Simulation summary

RbNbMoO6 (P3) by r²SCAN -> conduction-band effective mass 7.30 m_e